compound; space group; case; theory; remark; result
CoPtNi3; I4mm; -; DFT-PBEsol; -; volume 11.5 Å³ per atom
AuSb2F12; P-1; neutral F vacancy (site 3 of 6), 30-atom cell, from the pure elements; SevenNet-0 (machine-learned potential); doubtful: it includes the strain energy of another functional's geometry; formation energy 2.20 eV
cubic YRhPdZn(110) slab; F4̄3m, No. 216; 6.8 Å film; DFT-r2SCAN; -; theoretical band gap 0.00 eV
monoclinic Ag₅Cu₂; C2/m, No. 12; -; SCAN+rVV10; -; theoretical band gap 0.00 eV
trigonal FeCo₄Ni(112̄0) slab; P3m1, No. 156; 4.9 Å film; DFT-HSE06; doubtful: the run may have ended in a false, metastable or unconverged electronic or spin state; largest spin moment on one atom 3.339 μB
Pt2GeSn; Pmmn; neutral Pt vacancy, 32-atom cell, from the pure elements; DFT-HSE06; doubtful: it includes the strain energy of another functional's geometry; formation energy 1.60 eV
Ag2Al2STe3; C2; O substituting for S, 1 in 4; DFT-r2SCAN; -; "lattice constant a 12.81 Å; lattice constant b 6.363 Å; lattice constant c 6.200 Å; mean distance from the doped site to its 4 nearest neighbours 2.656 Å; change in volume per atom 0.526 %"
tetragonal SmSF(100) slab; P4/nmm, No. 129; 7.7 Å film; SevenNet-0 (machine-learned potential); -; surface energy 0.82 J/m²
BaSi4O9; P-6c2; -; LAK; doubtful: it includes the strain energy of another functional's geometry; formation energy -3.13 eV per atom
trigonal Hf₃Rh₂In₃; P31m, No. 157; Ga at the In position, 1 in 18; r2SCAN+SOC; -; density of states within about 0.4 eV of the Fermi level 0.415 states/eV per atom
ZrSnTe₂S₂; -; two-dimensional structure; MS-B86bl; -; density of states within about 0.4 eV of the Fermi level 0.199 states/eV per atom
monoclinic Ca₂PdAu(010) slab; P2₁/m, No. 11; 6.7 Å film; DFT-r2SCAN; -; "mean distance to the nearest neighbour 2.886 Å; distance between the film's outermost nuclei 4.354 Å; shortest distance between two atoms 2.762 Å"
NaHgBiF6; P3; neutral H interstitial, 27-atom cell; DFT-r2SCAN; -; "net spin moment of the cell 1 μB; largest spin moment on one atom 0.319 μB"
monoclinic La₅Ta₂O₁₂; C2/m, No. 12; -; DFT-PBEsol; -; volume 15.3 Å³ per atom
orthorhombic Sr₃MgPd₃; Cmcm, No. 63; -; r2SCAN+SOC; doubtful: it includes the strain energy of another functional's geometry; formation energy -0.59 eV per atom
monoclinic LiMgCl₂Br; P2₁/m, No. 11; neutral Li vacancy, 30-atom cell; DFT-PBEsol; -; "theoretical widest gap near the Fermi level 4.863 eV; theoretical gap between filled and empty levels 0.000 eV"